| formula | symmetry | case | functional | remark | result |
|---|---|---|---|---|---|
| amorphous indium gallium zinc oxide with an atomic ratio of In:Ga:Zn = 1:3:6 | - | O atom (bonded to 1 In, 1 Ga and 1 Zn; 3.64 Å from the defect) at an O vacancy (charge 0; the missing O was bonded to 1 Ga and 2 Zn; nearest metals Zn at 1.6 Å, Ga at 1.6 Å, Zn at 2.2 Å, Zn at 2.6 Å and Ga at 3.3 Å) | LAK on r2SCAN geometries | such values missed their lab check; a learned potential made the glass | ¹⁷O quadrupolar coupling constant C_Q 4.69 MHz |
| Ru(PF2)2(PF3)* dissociation into Ru(PF2)2* and PF3* on Ru(0001) | - | - | r2SCAN+rVV10//rev-vdW-DF2 | this method puts whole depositions too far uphill; a ligand is bound by another atom than usual | ΔE_rxn (species adsorbed separately) 0.17 eV |
| α-quartz SiO2(0001) slab with 0.7 HBr adsorbed per nm² of its initially bare, Si–O–Si-bridged face | - | 1.44 nm² surface cell | r2SCAN+rVV10 | a rebuilt layer, which a real surface needn't reach | valence band edge of the top half of the slab, referenced to the vacuum level -8.19 eV; lowest unoccupied state in the upper half of the slab, referenced to the vacuum level -2.12 eV |
| GaP | F-43m | Al on Ga's site at the intrinsic stacking fault on (111), charge 0 | PBEsol on rescaled r2SCAN geometries (VASP) | not checked against measurements | segregation energy at the site closest to the fault plane (negative = bound) -0.010 eV |
| reaction AlH2(Cp)* → AlH2* + (Cp)* on Al/Ir-terminated IrAl(110) | - | - | RPBE//rev-vdW-DF2 | this method puts whole depositions too far uphill; a bond is so stretched that an adsorbate may be little more than its pieces | ΔE_rxn (species adsorbed separately) 0.10 eV |
| a single Ta adatom on Pt(111) | - | - | r2SCAN+rVV10 | the program warned about an electronic state | nearest-neighbor Pt distance at the saddle point of the minimum-barrier hop 2.33 Å; height above the topmost atom of the clean surface at the saddle point of the lowest-barrier hop 1.63 Å; q_Bader(TS), lowest-barrier hop 1.47 e; absolute Hirshfeld spin moment of the adatom at the saddle point of the easiest hop 0.00 Bohr magnetons |
| single gas-phase pair of neutral Ag and Ba atoms | - | collision: head-on, energy: CM frame, electronic state: lowest found | scalar-relativistic CCSD(T) | not checked against measurements; less sure, as one determinant describes the pair poorly | minimum approach distance at an energy of 10 eV 1.797 Å; minimum approach distance at an energy of 30 eV 1.525 Å |
| gas-phase dissociative electron attachment e⁻ + AlCpH → AlH⁻ + Cp | - | - | r2SCAN-D4//ωB97X-D3(BJ) | not checked against measurements | reaction threshold energy from thermochemistry at 0 K 1.96 eV |